According to LAK + Landauer transport, the (11-21)[1-100] symmetric tilt grain boundary in AlB2-type TiB2 (remark: the same calculation in r2SCAN missed its lab check on pure metals' clean boundaries) has an area-specific resistance of 3.45 fΩ m², an average probability of electron reflection of 54.9 % and an areal Landauer conductance of 0.1592 ×10¹⁵ S/m².

At the DFT (r2SCAN) level, an O atom (bonded to 1 In and 2 Ga; 3.63 Å from the defect) at an O vacancy (charge 0; the missing O was bonded to 3 In and 1 Ga; nearest metals Ga at 1.8 Å, In at 1.8 Å, In at 2.2 Å, In at 2.5 Å and Ga at 3.3 Å) in amorphous indium gallium oxide with an atomic In:Ga ratio of 1:1 (remark: not checked against measurements; a learned potential made the glass; with the core hole its sign may differ) shows an initial-state O 1s core-level shift (CLS) from the mean O binding energy in the defect-free film of 0.01 eV and an O 1s binding energy shift in the initial-state approximation, relative to the same atom without the defect of -0.19 eV.

According to HSE06 ΔSCF on r²SCAN geometries, a Zn atom (neighbours O at 1.95, 1.96, 1.99 and 2.01 Å; nearest metal In at 2.89 Å; 2.93 Å from the defect) at interstitial H (charge +1; as a hydroxyl; nearest metals Ga at 2.4 Å, Zn at 2.5 Å, In at 2.9 Å, Zn at 2.9 Å and Zn at 3.0 Å) in a-InGaZnO4 (low density, 5.24 g/cc) (remark: not checked against measurements; a learned potential made the glass; includes a lasting rearrangement of the glass; without the cell's charged background, about 0.2 eV higher per unit of positive charge) has a Zn 2p core-level shift (CLS) from the mean Zn binding energy in the pristine film of 0.30 eV.

At the DFT (r2SCAN) level, P at the Rh/SiO2 coincidence phase boundary, (111) plane of Rh against the O-terminated (0001) plane of α-quartz SiO2 (one solute atom per 0.81 nm², matched at 13:4 surface cells, rotated by 13.9°, SiO2 strained by -1.5% and -1.5%) (remark: not checked against measurements; an idealized interface, with no sites tried inside the SiO2; a lower, rearranged form isn't counted) shows a lowest segregation energy, referenced to a substitutional site in bulk Rh (negative values favour segregation) of -1.44 eV.

According to ωB97M-V//ωB97X-D3(BJ), the gas-phase dissociative ionization e⁻ + Si(CH2tBu)Cl3 → Si(CH2tBu)Cl2⁺ + Cl + 2 e⁻ (remark: not checked against measurements) has a thermochemical threshold at 0 K of 11.56 eV.

According to DFT (r2SCAN), one impact of a neutral 25 eV Ar atom on clean Si(100)-p(2×2) asymmetric-dimer surface after addition of 13.5 F/nm² (incident along the normal, aimed at a point 0.1 Å from the middle of the widest gap between the top atoms, on a line that passes 1.44 Å from F 0.5 Å below the top and 0.89 Å from Si 3.5 Å below the top, slab at 0 K, at the moment of the greatest force on the projectile) (remark: not checked against measurements; one trajectory, not a mean) has an E_pot − E_pot(slab at rest, projectile at ∞) of 14.50 eV.

At the transition-state theory with Eckart tunneling on r²SCAN-D4//ωB97X-D3(BJ) level, the O-atom transfer VOCl3(g) + CO(g) → VCl3(g) + CO2(g) (remark: the same calculation in ωB97M-V missed its lab check on rates; spin-contaminated; part of the path wasn't followed, so the barrier may be higher; needs a change of spin, so may be far slower) shows a log10 of the high-pressure-limit rate constant (cm³ molecule⁻¹ s⁻¹) for the singlet pathway at 100 °C of -28.1, a log10 of the high-pressure-limit rate constant (cm³ molecule⁻¹ s⁻¹) for the singlet pathway at 200 °C of -24.8, a log10 of the high-pressure-limit rate constant (cm³ molecule⁻¹ s⁻¹) for the singlet pathway at 300 °C of -22.6 and a log10 of the high-pressure-limit rate constant (cm³ molecule⁻¹ s⁻¹) for the singlet pathway at 400 °C of -21.1.

According to HISS, a vacancy of Si in HfSiO4 (I41/amd) (net spin 1 μB at charge -3 and 0 μB at charge -4, in a metastable form at charge -3) (remark: one charge is never the lowest (negative U); an unsure charge correction; such values missed their lab check) has an Eem for electron capture at q = -3 (vertical, if radiative) of 3.55 eV, a vertical absorption energy for exciting an electron from the defect at charge -4 to the conduction band of 6.49 eV, a vertical photoluminescence energy for hole capture at charge -4 of 1.72 eV and a vertical optical transition energy for hole ionization at q = -3 of 4.66 eV.

At the transition-state theory on rev-vdW-DF2//r²SCAN+rVV10 level, MoCl5 adsorbed on bare Cu(111) (0.88 nm² cell, gas at 10 Pa) (remark: this method missed its lab check on desorption) shows a common logarithm of the fraction of sites occupied by the intact molecule at equilibrium at 250 °C, disregarding reactions of 0.0.

According to RPBE ΔSCF on r²SCAN+rVV10 geometries, a surface Si atom (bonded to 3 Co and 3 Si, and to N of the adsorbate; level with the adsorbate-free surface's top heavy atom) beside intact adsorbed HNMe2 on bare CoSi2(111), ending in a Si-Co-Si trilayer (coverage 0.91 per nm²) (remark: its lab check passed, but had no case like this) has a BE(Si 2p3/2) relative to the Fermi edge with single-line experimental calibration of 99.53 eV and a silicon 2p3/2 core-electron binding energy shift (ΔCEBE) from the same level in the substrate of 0.03 eV.

According to DFT (r2SCAN), N_O in amorphous Ga-Zn oxide (Ga:Zn = 2:1) (at an O site originally bonded to Ga at 1.87 Å, Ga at 1.90 Å, Ga at 1.94 Å, Fermi level at the conduction band minimum, against ½N2 and ½O2) (remark: a learned potential made the glass; not checked against measurements, and a related check on crystals missed; a single hole may be bound too weakly; one site in one model) has an energy of formation for charge state 0 of 4.24 eV.

According to HISS, nickel replacing aluminum in AlN (aluminum nitride) (net spin 2 μB at charge -1 and 1 μB at charge -2) (remark: such values missed their lab check) has a lattice relaxation energy in charge state -1, starting from the relaxed structure of charge state -2 of 0.73 eV, a Huang–Rhys factor S for relaxation in charge state -1 from the geometry of charge state -2 of 11, an effective phonon frequency ħΩ for charge state -1 in the -1/-2 configuration coordinate diagram of 59 meV, a lattice relaxation energy in charge state -2, starting from the relaxed structure of charge state -1 of 0.68 eV, a Huang–Rhys factor S for relaxation in charge state -2 from the geometry of charge state -1 of 11 and an effective phonon frequency ħΩ for charge state -2 in the -1/-2 configuration coordinate diagram of 54 meV.

According to HSE06 ΔSCF on r²SCAN+rVV10 geometries, a surface As atom (bonded to Ga, and to 2 O of the adsorbate; 1.4 Å above the adsorbate-free surface's top heavy atom) beside reacted O3 (split into O2 (on As and Ga) and O (on Ga)) on pristine GaAs (110) facet (coverage 0.74 per nm²) (remark: its lab check passed, but had no case like this; other products may be lower; less sure, as electrons probably drifted into a level that the hole pulls down) has an arsenic 3d5/2 core-electron binding energy shift (ΔCEBE) from the same level in the substrate of 2.10 eV.

According to scalar-relativistic r²SCAN, an isolated Ne⁰–Te⁰ atom pair (lowest electronic state found) has a HOMO energy at 0.2 Å of -2.08 eV, a HOMO energy at 0.25 Å of -2.88 eV, a HOMO energy at 0.3 Å of -2.21 eV, a HOMO energy at 0.35 Å of -5.08 eV, a HOMO energy at 0.4 Å of -5.31 eV and a HOMO energy at 0.45 Å of -4.91 eV.

According to r²SCAN + T-matrix and Boltzmann transport, gallium replacing beryllium in wurtzite beryllium oxide (charge +1, no free-carrier scattering, 1e20 defects/cm³) (remark: this method missed its lab check on dopants that give free carriers; the defect's scattering is probably a little low) has an average phonon-defect scattering rate at 3 THz of 5.5 ns⁻¹, an average phonon-defect scattering rate at 4 THz of 45 ns⁻¹, an average phonon-defect scattering rate at 6 THz of 320 ns⁻¹, an average phonon-defect scattering rate at 8 THz of 90 ns⁻¹, an average phonon-defect scattering rate at 12 THz of 71 ns⁻¹ and an average phonon-defect scattering rate at 16 THz of 78 ns⁻¹.

At the ωB97M-V//r²SCAN+rVV10 level, the ligand transfer F* + HCl → Cl* + HF, which hands Cl to a top Al atom (originally bonded to 2 O and 2 F) on a-Al2O3 surface, F surface density 7.2 nm⁻² (1.11 nm² cell) (remark: r2SCAN+rVV10 missed its lab check on barriers; a lower path may exist; one patch of a glass that a learned potential made; the barrier may be largely the molecule's release from another site; the surface is metastable, as it has a lower form) shows a reaction barrier with respect to the adsorbed reactant of 0.87 eV, a ΔETS (relative to the separated reactants) of 0.29 eV, a reverse activation barrier relative to the adsorbed products of 0.53 eV and an overall activation energy with desorption included, taken as the largest climb from any state to a later one of 0.87 eV.

According to DFT (r2SCAN), HfO2 (hafnium oxide) (P21/c, monoclinic) (baddeleyite structure, axes a < b < c, β = 100°, in tension along [10-1], other stresses relaxed) has a true tensile stress at 10.4% strain of 17.4 GPa, a true tensile stress at 11.2% strain of 17.1 GPa and a true tensile stress at 12.5% strain of 12.7 GPa.

At the PBEsol on r²SCAN geometries level, the model's 48 Mo atoms bonded to 14 Mo in the electrode in a stack of metal-insulator-metal stack (amorphous SiO2, Mo(110) electrodes, O excess of 1.8 atoms/nm²) (remark: atoms' shifts narrowly missed their lab check; one small model of the interface; the stack has a lower, rebuilt form) shows a mean initial-state Mo 3d binding energy shift relative to the electrode-interior average of -0.01 eV, a minimum initial-state ΔEB(Mo 3d) relative to the mean EB inside the electrode of -0.10 eV and a maximum initial-state contribution to the Mo 3d binding-energy shift, measured from the mean line inside the electrode of 0.06 eV.

According to DFT (r2SCAN), Hf0.5Zr0.5O2:Dy (Pca2₁, 12.5% cation-site substitution, 3.12% of O sites vacant for charge balance) (stress-free, one quasi-random Hf14Zr14Dy4O62 cell) (remark: not checked against measurements) has a cell length a of 5.277 Å, a lattice parameter b of 5.092 Å and a c of 5.143 Å.

According to r²SCAN-D4//ωB97X-D3(BJ), gaseous CoCp(CO) (name: carbonyl(cyclopentadienyl)cobalt) has a first vertical ionization energy of 7.57 eV.

According to DFT (r2SCAN), Hf0.5Zr0.5O2 in the polar orthorhombic Pca2_1 phase ((111) film at +3% biaxial strain, one quasi-random Hf16Zr16O64 cell, uniform polarization reversal through the tetragonal structure) (remark: the same calculation in r2SCAN+rVV10 missed its lab check; the tetragonal structure is no minimum here, so the path may pass by others; real films switch at far lower fields) has an Ec (intrinsic, max. path slope, forward) of 15.7 MV/cm and an intrinsic Ec from the steepest slope of the path (backward) of 5.2 MV/cm.

At the HSE06 on r²SCAN+rVV10 geometries level, a 4-layer stack of WSe2 in AbA CaC AcA CaC stacking (sites lettered from the bottom, anions in capitals) (remark: not checked against measurements) shows a projected weight of the lowest-energy conduction band state on layer 1 from the bottom of 8 %, a projected weight of the lowest-energy conduction band state on layer 2 from the bottom of 33 %, a projected weight of the lowest-energy conduction band state on layer 3 from the bottom of 41 % and a projected weight of the lowest-energy conduction band state on layer 4 from the bottom of 18 %.

According to DFT (PBEsol), monoclinic (P21/c) Hf0.5Zr0.5O2 with La on 6.25% of the cation sites and compensating vacancies on 1.56% of the O sites (stress-free, one quasi-random Hf15Zr15La2O63 cell) (remark: not checked against measurements) has a relative energy (polar Pca2_1 phase = 0) of -28.0 meV per formula unit.

At the r²SCAN+rVV10 level, a free-standing (110) film of 8 cation layers cut from monoclinic (P21/c) ZrO2 (with 3 HF taken up on each face per 39 Å² cell) (remark: not checked against measurements) shows a surface relaxation of the metal-layer spacing d_1,2 compared with the bulk crystal (first layer outermost, mean of both surfaces) of 4.4 %, a surface relaxation of the metal-layer spacing d_2,3 compared with the bulk crystal (first layer outermost, mean of both surfaces) of -2.4 %, a surface relaxation of the metal-layer spacing d_3,4 compared with the bulk crystal (first layer outermost, mean of both surfaces) of 2.5 % and a surface relaxation of the metal-layer spacing d_4,5 compared with the bulk crystal (first layer outermost, mean of both surfaces) of -1.3 %.

According to ωB97M-V//ωB97X-D3(BJ), the I⁻ + IrO dissociation channel of isolated IrOI⁻ (remark: not checked against measurements; a ground state's spin is unsure) has an energy change on dissociation at 0 K of 2.48 eV.

At the ωB97M-V/SMD//B3LYP-D4 level, attack by OH⁻(aq) on the SiON model cluster Si(OSiH3)2(NH2)-NHSiH3 with rupture of the Si–N bond (3 further explicit waters, etchant at 1 mol/L, associative path) (remark: this method missed its lab check) shows a relative electronic energy of the product complex (separated reactants set to zero) of -99.3 kJ mol⁻¹.

According to PBE0-D3(BJ), the gas-phase reaction Mg(acac)2(thf) → Mg(acac)2 + THF (acac: acetylacetonato, thf: tetrahydrofuran) has a r(Mg-O), leaving ligand, reactant geometry of 2.113 Å, a cumulative Wiberg-Mayer bond order of the leaving ligand to the remaining fragment of 0.10, a relaxed force constant of the breaking bond of 62 N/m, a total Bader charge of the departing ligand in the reactant complex of 0.01 e and a ΔE_elec for dissociation into unrelaxed fragments of 102 kJ mol⁻¹.

According to ωB97X-D3(BJ), gaseous AsH(iPr) (name: hydrido(isopropyl)arsenic) has a zero point energy (ZPE) of 2.756 eV.

At the B2GP-PLYP-D3(BJ)//ωB97X-D3(BJ) level, gaseous YCp3 (name: tris(cyclopentadienyl)yttrium) (remark: not checked against measurements; an electronic state is unsure) shows a vertical electron affinity of -0.10 eV.

At the transition-state theory on rev-vdW-DF2//r²SCAN+rVV10 level, the ligand transfer F* + SiCl4 → Cl* + SiFCl3, which hands Cl to a top Si atom (originally bonded to 3 N and 1 F) on β-Si3N4(0001) facet functionalized with F at 6.0/nm² and NH at 6.0/nm² (1.50 nm² cell) (remark: r2SCAN+rVV10 missed its lab check on barriers) shows a log10 of the reaction rate per free site (s⁻¹) from the gas at 1 Torr and 150 °C of -23.4, a log10 of the reaction rate per free site (s⁻¹) from the gas at 1 Torr and 250 °C of -18.7, a log10 of the reaction rate per free site (s⁻¹) from the gas at 1 Torr and 350 °C of -15.5, a log10 k_ads→TS (s⁻¹) at 150 °C, adsorbed state as reactant of -15.6, a log10 k_ads→TS (s⁻¹) at 250 °C, adsorbed state as reactant of -10.4 and a log10 k_ads→TS (s⁻¹) at 350 °C, adsorbed state as reactant of -6.9.

At the ωB97M-V/SMD//B3LYP-D4 level, HF2⁻ attack on SiHF2-H in water leading to Si–H cleavage (3 further explicit waters, etchant at 1 mol/L, associative path) (remark: this method missed its lab check; in ωB97M-V/SMD it lies below a neighboring minimum, so is no barrier from that side) shows a G_rel of the second TS (H transfer and Si–F bond formation, 25 °C, zero at the isolated reactants) of 16.6 kJ mol⁻¹.

According to scalar-relativistic ωB97M-V, an isolated I⁰–Ba⁰ atom pair (lowest electronic state found, relative to the separate atoms) (remark: not checked against measurements) has a pair interaction energy at an interatomic distance of 1.4 Å of 86.62 eV, a pair interaction energy at an interatomic distance of 1.5 Å of 62.57 eV, a pair interaction energy at an interatomic distance of 1.6 Å of 45.70 eV, a pair interaction energy at an interatomic distance of 1.8 Å of 22.92 eV, a pair interaction energy at an interatomic distance of 2 Å of 10.28 eV and a pair interaction energy at an interatomic distance of 2.2 Å of 3.419 eV.